Computed values

1. AlN(0001) slab in which three of every four top aluminum atoms carry NH2 and the fourth carries NH3, reaction MoO2Br2 → MoO2Br2* (in which the surface's N-H bond parts), 1.00 nm² surface unit cell, gas-phase pressure of 10 Pa: transition-state theory on optB88-vdW//r²SCAN+rVV10 (remark: r2SCAN+rVV10 missed its lab check on sticking probabilities; includes a surface proton's move; the polar slab has an unscreened field; with estimated vibrations) log10 of the first-order rate constant for reaction of the adsorbed species, in s⁻¹, at 250 °C 7.8
2. single Y atom on freestanding 1H-WS2 monolayer with two adjacent S vacancies in the top S layer, adsorbed state reached from the upper face, periodic substrate layer of 79 atoms: HSE06+rVV10 on r²SCAN+rVV10 geometries highest occupied level relative to vacuum on the atom side -5.09 eV, lowest unoccupied molecular orbital (LUMO) energy with respect to the vacuum on the atom's side of the sheet -4.04 eV
3. homogeneous gas-phase protolytic reaction between IrF6 and HI producing IrF5I and HF: PBE0-D3(BJ)//ωB97X-D3(BJ) (remark: the same calculation in ωB97M-V missed its lab check on transition metals' reaction enthalpies; strong spin-orbit coupling is left out) 298 K reaction enthalpy -74.8 kJ/mol
4. hydroxylated m-ZrO2(-111) with 4.5 bridging OH/nm², reaction MoOF4 → MoOF3* + F*, 1.33 nm² surface unit cell, gas-phase pressure of 10 Pa: transition-state theory on optB88-vdW//r²SCAN+rVV10 (remark: r2SCAN+rVV10 missed its lab check on sticking probabilities; includes a rearrangement of the surface; with estimated vibrations) log10 of the first-order rate constant for reaction of the adsorbed species, in s⁻¹, at 250 °C 1.1
5. neutral Al atom interacting with a neutral Ni atom in vacuum, for the lowest-energy unrestricted determinant found: scalar-relativistic r²SCAN expectation value of the S² operator with the atoms 0.2 Å apart 0.76, expectation value of the S² operator with the atoms 0.25 Å apart 0.76, expectation value of the S² operator with the atoms 0.3 Å apart 0.76, expectation value of the S² operator with the atoms 0.35 Å apart 0.76, expectation value of the S² operator with the atoms 0.4 Å apart 0.75, expectation value of the S² operator with the atoms 0.45 Å apart 0.75
6. the gas-phase dissociative electron attachment e⁻ + SnFBr → SnBr + F⁻: ωB97M-V//ωB97X-D3(BJ) (remark: not checked against measurements) thermodynamic threshold energy at 0 K 1.69 eV
7. LaNi4Si in Cmmm, r²SCAN meta-GGA geometry, axes labelled b, a, c from longest to shortest: HSE06 + Boltzmann transport with a constant relaxation time (remark: the same calculation in r2SCAN missed its lab check on Hall coefficients for a constant mean free path) initial slope dρ_H/dB of the ordinary Hall resistivity for B ∥ a at 295 K (negative if electron-like) 1.02 ×10⁻¹⁰ m³/C, ordinary RH at 295 K (H ∥ b, low-field limit, negative if electron-like) 1.77 ×10⁻¹⁰ m³/C, ordinary Hall coefficient R0 in the low-field limit (T = 295 K, H ∥ c, negative for electrons) -4.31 ×10⁻¹⁰ m³/C, ordinary Hall coefficient R0 in the weak-field limit at 295 K, averaged over directions (negative for electron-like carriers) -0.509 ×10⁻¹⁰ m³/C
8. one Ti atom on a perfect, vacancy-free 1H-WSe2 ML sheet (freestanding): r²SCAN+rVV10 (remark: this method missed its lab check; the highest hop lies on one face, not in the crossing) transition-state energy relative to the isolated atom, for passage through the sheet -0.80 eV, ETS for penetration vs. bulk Ti 4.08 eV
9. gas-phase dissociative electron attachment e⁻ + Si(OMe)3(StBu) → Si(OMe)2(StBu) + OCH3⁻: r²SCAN-D4//ωB97X-D3(BJ) (remark: not checked against measurements) thermodynamic threshold energy at 0 K 3.42 eV
10. near-interfacial interstitial H in a stack of nitrided SiO2 on the polar faces of 4H-SiC, 4.9 Å into the 4H-SiC from interface 1, the Si face, (0001), of 4H-SiC against nitrided SiO2, bonded to 1 C + 1 Si at charge +1, bonded to 4 Si at charge -1: HSE06 (remark: one site in one model; its depth differs with its charge; this method missed its lab check; includes rebonding) ΔQ between the relaxed geometries of charge states +1 and -1 4.5 amu^½ Å
11. gaseous InH2(OMe): PBE0-D3(BJ) dipole moment μ 1.66 D, HOMO level -7.33 eV, calculated HOMO/LUMO gap, ΔEH-L 5.77 eV, zero-point vibrational correction 138.8 kJ/mol, S°(298 K) 317 J/(mol K), strongest IR band position (harmonic) 516 cm-1
12. gas-phase reaction NCl3 → NCl2 + Cl: PBE0-D3(BJ) N-Cl bond distance to the departing ligand in the reactant complex 1.745 angstrom, total Wiberg-Mayer bond index to the leaving ligand 0.98, relaxed bond force constant k_relaxed for the bond that dissociates 237 N/m, sum of Bader atomic charges over the leaving ligand in the reactant 0.09 e, De to unrelaxed fragments 150 kJ/mol